Calculated properties

BLYP gives AuCu (I4_1/amd, #141) a formation energy of 0.00 eV/atom. Experiment gives AuCu (AuCu I, P4/mmm) a formation enthalpy of -17.9 kJ/mol (298 K).
hybrid DFT (HSE06) predicts that Ti2NbPt (Fm-3m, #225) has a formation energy of -0.57 eV/atom.
SCAN gives Sc3NiZn2 (P4/mmm, #123) (remark: doubtful: it includes the strain energy of another functional's geometry) a formation energy of -0.50 eV/atom.
DFT (r2SCAN) predicts that Cs4Na2PAs (P-6m2, #187) has a formation energy of -0.41 eV/atom.
MACE-MPA-0 (machine-learned potential) gives Ta2NbWC2 (P3m1, #156) a formation energy of -0.45 eV/atom.
RPA@r2SCAN predicts that D022 NbAl3 (I4/mmm) has a formation energy of -0.46 eV/atom.
hybrid DFT (HSE06) gives ordered CdS0.8Se0.2 (Cm, #8) a formation energy of -0.78 eV/atom.
revTPSS gives Co4Al5Si3 (P-43m, #215) (remark: doubtful: it includes the strain energy of another functional's geometry) a formation energy of -0.35 eV/atom.
DFT (r2SCAN) gives Nb4MoC2N3 (P-6m2, #187) a formation energy of -0.91 eV/atom.
MACE-MPA-0 (machine-learned potential) gives Sc3PdNi2 (P4/mmm, #123) a formation energy of -0.64 eV/atom.
DFT (LDA) predicts that Hf2CS (R3m, #160) has a formation energy of -1.58 eV/atom.
DFT-PBEsol predicts that Ba2FeCd (R3m) has a formation energy of 0.25 eV/atom.